DFT results

* amorphous AlOF, ligand transfer F* + AlCl3 → Cl* + AlFCl2, which hands Cl to a top Al atom (originally bonded to 4 F and 2 O), 1.39 nm² cell: RPBE//r²SCAN+rVV10 (remark: r2SCAN+rVV10 missed its lab check on barriers; a higher saddle may lie on the way; a more strongly bound state lies off this path; one site of one small amorphous model; the saddle covers only part of the step; the saddle may be that of another motion; the starting site has a lower form) maximum energy climb along the path through desorption, from any state to a later one 0.95 eV
* H-saturated diamond(100)-(2×1) dimer rows, one H per dimer atom, etch step (*C)2(*CH)CH + OH(g) → (*C)2(*CH)C• + H2O(g) (OH• taking H), 1.01 nm² cell: rev-vdW-DF2//r²SCAN+rVV10 (remark: r2SCAN+rVV10 missed its lab check on barriers; no saddle was found; semilocal DFT tends to lower or remove radicals' barriers; the barrier from the intact adsorbed state is unknown) maximum energy climb along the path through desorption, from any state to a later one 0.35 eV
* (100) LiF surface, ligand transfer F* + SiCl(CH3)3 → Cl* + SiF(CH3)3, which hands Cl to a top Li atom (originally bonded to 5 F), 1.18 nm² cell: HSE06-D3(BJ)//r²SCAN+rVV10 (remark: r2SCAN+rVV10 missed its lab check on barriers; the product has a lower form) maximum energy climb along the path through desorption, from any state to a later one 2.06 eV
* clean RuO2(110), etch step *OH + *OH → *O + H2O(g) (H2O forming from OH and a neighbouring OH; once the site has reacted with 2 HCl), 1.18 nm² cell: RPBE//r²SCAN+rVV10 (remark: not checked against measurements; a better way to the gas may need less; its electronic state is in doubt; r2SCAN+rVV10's magnetism here may be an artefact; the initial surface may have a lower form) maximum energy climb along the path through desorption, from any state to a later one 1.98 eV
* H diffusion in Rh toward the stepped (211) surface, the most weakly bound atom of an adsorbed layer of 15.5 H atoms/nm² (11 per cell), with the others left on the surface, from its most stable site up to 2.15 Å deep to that on the surface: rev-vdW-DF2 (remark: not checked against measurements) overall barrier height excluding zero-point energy 0.14 eV, ZPE correction to E_a 0.07 eV, kinetic prefactor (300 °C) 6.5e+12 s⁻¹
* hydroxylated β-Ga2O3 substrate, (010) face, OH site density 5.8 nm^-2 (terminal) and 5.8 nm^-2 (bridging), reaction O-H* + Ga(NEt2)3 → O-Ga(NEt2)2* + HNEt2 (first ligand exchange), 1.37 nm² cell: rev-vdW-DF2//r²SCAN+rVV10 (remark: r2SCAN+rVV10 missed its lab check on barriers; other bonds change too; the path ends above the lowest product, and the step's own rise may be far lower) overall barrier height, largest energy difference between any state and a later, higher one, counting desorption 1.60 eV
* P diffusion toward the bulk at the Ru(10-10) surface, 1.4 P atoms/nm², from its most stable site on the surface to that 2.15 to 4.3 Å deep: BEEF-vdW on rescaled rev-vdW-DF2 geometries (remark: not checked against measurements; the saddle leads to a state with a displaced host atom) overall barrier height excluding zero-point energy 5.12 eV
* F in-diffusion at Co/Si-terminated CoSi2(110), the most weakly bound atom of an adsorbed layer of 4.9 F atoms/nm² (4 per cell), with the others left on the surface, from its most stable site on the surface to that up to 2.15 Å deep: RPBE on rescaled rev-vdW-DF2 geometries (remark: not checked against measurements) overall barrier height excluding zero-point energy 4.25 eV
* hydroxylated monoclinic HfO2(001), with 7.6 bridging OH per nm², reaction O-H* + (O)2Zr(C5H5)(NMe2)* → (O)3Zr(C5H5)* + HNMe2 (later ligand exchange; following O-H* + ZrCp(NMe2)3 → O-Zr(C5H5)(NMe2)2* + HNMe2 and then O-H* + O-Zr(C5H5)(NMe2)2* → (O)2Zr(C5H5)(NMe2)* + HNMe2; the grafted Zr is bonded to three O of the surface), 1.06 nm² cell: RPBE//r²SCAN+rVV10 (remark: r2SCAN+rVV10 missed its lab check on barriers; a higher saddle may lie on the way; the path ends above the lowest product, and the step's own rise may be far lower) largest energy rise from any state to any later state along the reaction coordinate, including product desorption 0.51 eV
* O diffusion from a deeper to a shallower site at Si/Ti-terminated TiSi(210), axes b < c < a, 1.0 O atoms/nm², from its most stable site 2.15 to 4.3 Å deep to that up to 2.15 Å deep: BEEF-vdW on rescaled rev-vdW-DF2 geometries (remark: not checked against measurements) overall barrier height excluding zero-point energy 0.34 eV
* fluorinated α-Al2O3(0001) with 15.3 F/nm², ligand transfer F* + TaCl5 → Cl* + TaFCl4, which hands Cl to a top Al atom (originally bonded to 3 O and 3 F), 1.37 nm² cell: rev-vdW-DF2//r²SCAN+rVV10 (remark: r2SCAN+rVV10 missed its lab check on barriers; a lower path may exist; a surface atom is also pulled from its site; the product has a lower form) maximum energy climb along the path through desorption, from any state to a later one 2.51 eV
* outward diffusion of O at the Si-terminated PtSi(011) surface, axes b < a < c, 1.3 O atoms/nm², from its most stable site up to 2.37 Å deep to that on the surface: r²SCAN+rVV10 on rescaled rev-vdW-DF2 geometries (remark: not checked against measurements; metastable, as a structure with a displaced host atom lies lower; the saddle leads to a state with a displaced host atom) overall barrier height excluding zero-point energy 1.20 eV